compound & space group & system & functional & remark & result \\
\hline
trigonal Au9 Hf1 Nb2 & P$\bar{3}$m1, #164 & - & TM & doubtful: a missing or small moment may come from starting with too little spin, or none & average DOS within approximately ±0.4 eV of the Fermi level 1.395 states/eV per atom \\
Cu4Ag4Ge & I4/mmm & - & DFT-PBEsol & - & average DOS within approximately ±0.4 eV of the Fermi level 0.290 states/eV per atom; G$_H$ 29.33 GPa; Young's modulus E in the Hill approximation 81.77 GPa; C11 181.2 GPa; C12 85.41 GPa; C13 118.7 GPa \\
CuAl & Pmma & - & DFT (LDA) & - & average DOS within approximately ±0.4 eV of the Fermi level 0.213 states/eV per atom; max. Γ phonon freq. (computed cell) 335.9 cm-1 \\
La5TiAl2C2 & I4/mmm & - & hybrid DFT (HSE06) & - & average DOS within approximately ±0.4 eV of the Fermi level 0.501 states/eV per atom; G$_H$ 46.61 GPa; Young's modulus E in the Hill approximation 113.9 GPa; max. Γ phonon freq. (computed cell) 551.2 cm-1; ν$_H$ 0.222; isotropic aggregate V$_P$ 4.953 km s⁻¹ \\
orthorhombic Au1 Hf6 Pd2 W3 & Cmmm, #65 & - & optB88-vdW & - & average DOS within approximately ±0.4 eV of the Fermi level 0.723 states/eV per atom \\
tetragonal Ca1 Mg3 N4 Rh4 & I4/mmm, #139 & - & hybrid DFT (HSE06) & - & average DOS within approximately ±0.4 eV of the Fermi level 0.366 states/eV per atom; G$_H$ 65.01 GPa; Young's modulus E in the Hill approximation 168.4 GPa; max. Γ phonon freq. (computed cell) 811.7 cm-1; mixing enthalpy with respect to P4/mmm CaRhN and P4/mmm MgRhN 54.12 meV atom⁻¹; ν$_H$ 0.295 \\
orthorhombic Ba1 Cu3 O5 Sr1 & Amm2, #38 & - & SOGGA & - & average DOS within approximately ±0.4 eV of the Fermi level 0.286 states/eV per atom \\
TaTiMo10 & C2/m & - & r²SCAN+SOC & - & average DOS within approximately ±0.4 eV of the Fermi level 0.475 states/eV per atom; mixing enthalpy with respect to Cmmm TiMo$_5$ and Cmmm TaMo$_5$ -1.526 meV atom⁻¹ \\
monoclinic Al1 As1 Ga3 N3 & Pm, #6 & - & DFT (r2SCAN) & - & average DOS within approximately ±0.4 eV of the Fermi level 0.045 states/eV per atom \\
TiSn3Se8 & P2/m & +3.6% uniaxial strain along [100], other dimensions held & TASK & - & average DOS within approximately ±0.4 eV of the Fermi level 0.178 states/eV per atom \\
monoclinic ordered Ba$_{0.25}$Sr$_{0.75}$CdIn & Pm, #6 & - & DFT (r2SCAN) & - & average DOS within approximately ±0.4 eV of the Fermi level 0.487 states/eV per atom \\
AlB2-type MgB2 & P6/mmm & - & HISS & - & average DOS within approximately ±0.4 eV of the Fermi level 0.176 states/eV per atom \\
tetragonal Nb1 Pd1 & P4/mmm, #123 & - & vdW-DF-cx & - & average DOS within approximately ±0.4 eV of the Fermi level 0.774 states/eV per atom \\
Zr5MoC2N4 & P-6m2 & - & hybrid DFT (HSE06) & - & average DOS within approximately ±0.4 eV of the Fermi level 0.279 states/eV per atom \\
V3Co6ZnGa2 & Immm & - & DFT (LDA) & - & average DOS within approximately ±0.4 eV of the Fermi level 0.955 states/eV per atom; spin polarization around the Fermi energy 26.23 %; largest local magnetic moment (spin contribution) 0.743 μB \\
monoclinic Cr1 Rh2 & C2/m, #12 & - & HISS & - & average DOS within approximately ±0.4 eV of the Fermi level 0.404 states/eV per atom; spin polarization around the Fermi energy -32.98 %; largest local magnetic moment (spin contribution) 3.872 μB \\
SrCa3Sb4N4 & Cm & - & DFT (r2SCAN) & - & average DOS within approximately ±0.4 eV of the Fermi level 0.070 states/eV per atom; max. Γ phonon freq. (computed cell) 641.1 cm-1; mixing enthalpy with respect to P21/m CaSbN and P21/m SrSbN 10.75 meV atom⁻¹ \\
monoclinic La3 O12 Ta2 Y2 & Cm, #8 & - & DFT (r2SCAN) & doubtful: a missing or small moment may come from starting with too little spin, or none & average DOS within approximately ±0.4 eV of the Fermi level 0.104 states/eV per atom \\
hexagonal Ag2 Nb1 & P6/mmm, #191 & - & vdW-DF & - & average DOS within approximately ±0.4 eV of the Fermi level 0.514 states/eV per atom; max. Γ phonon freq. (computed cell) 212.6 cm-1 \\
trigonal C6 Ti5 Zr1 & P$\bar{3}$m1, #164 & - & hybrid DFT (HSE06) & - & average DOS within approximately ±0.4 eV of the Fermi level 0.105 states/eV per atom \\
orthorhombic Al1 V1 & Cmmm, #65 & - & hybrid DFT (HSE06) & - & average DOS within approximately ±0.4 eV of the Fermi level 0.468 states/eV per atom \\
orthorhombic ordered WSi$_{1.75}$Ge$_{0.25}$ & Imm2, #44 & - & DFT-PBEsol & - & average DOS within approximately ±0.4 eV of the Fermi level 0.145 states/eV per atom; G$_H$ 194.1 GPa; Young's modulus E in the Hill approximation 453.2 GPa; max. Γ phonon freq. (computed cell) 434.9 cm-1; mixing enthalpy with respect to I4/mmm WSi$_2$ and I4/mmm WGe$_2$ 9.753 meV atom⁻¹; ν$_H$ 0.167 \\
tetragonal Al4 Hg1 In3 Zn4 & I4mm, #107 & - & r²SCAN+D3(BJ) & doubtful & average DOS within approximately ±0.4 eV of the Fermi level 0.293 states/eV per atom \\
orthorhombic ordered Hf$_{0.5}$Zr$_{0.5}$PtGa$_2$ & Amm2, #38 & - & MS0 & - & average DOS within approximately ±0.4 eV of the Fermi level 0.373 states/eV per atom \\
monoclinic Co2 Ni4 Pt3 & C2/m, #12 & - & PBEsol+SOC & - & average DOS within approximately ±0.4 eV of the Fermi level 1.265 states/eV per atom; largest local magnetic moment (spin contribution) 1.897 μB; maximum absolute site-resolved orbital moment m$_{orb}$ 0.063 μB \\
tetragonal ordered Sn$_{0.125}$Ge$_{0.875}$ & I$\bar{4}$2m, #121 & - & hybrid DFT (HSE06) & - & average DOS within approximately ±0.4 eV of the Fermi level 0.363 states/eV per atom; max. Γ phonon freq. (computed cell) 192.0 cm-1 \\
MnP-type zirconium monotelluride & Pnma, #62 & - & OFR2 & - & average DOS within approximately ±0.4 eV of the Fermi level 0.469 states/eV per atom \\
CsCl-type cobalt monoaluminide & - & - & LDA (VWN) & - & average DOS within approximately ±0.4 eV of the Fermi level 0.505 states/eV per atom \\
monoclinic Ti1 Zn5 & P2/m, #10 & - & DFT (LDA) & - & average DOS within approximately ±0.4 eV of the Fermi level 0.464 states/eV per atom \\
cubic Ag4 Bi3 Cu4 Sb1 & P$\bar{4}$3m, #215 & - & DFT-PBEsol & - & average DOS within approximately ±0.4 eV of the Fermi level 0.357 states/eV per atom; max. Γ phonon freq. (computed cell) 177.2 cm-1; mixing enthalpy with respect to F$\bar{4}$3m AgCuSb and F$\bar{4}$3m AgCuBi 0.123 meV atom⁻¹ \\
monoclinic Au1 Fe2 Ir1 & C2/m, #12 & - & DFT-PBEsol & - & average DOS within approximately ±0.4 eV of the Fermi level 0.872 states/eV per atom; spin polarization around the Fermi energy -18.65 %; max. Γ phonon freq. (computed cell) 249.1 cm-1; largest local magnetic moment (spin contribution) 2.831 μB \\
monoclinic Se8 Sn2 W1 Zr1 & C2/m, #12 & - & BEEF-vdW & - & average DOS within approximately ±0.4 eV of the Fermi level 0.498 states/eV per atom \\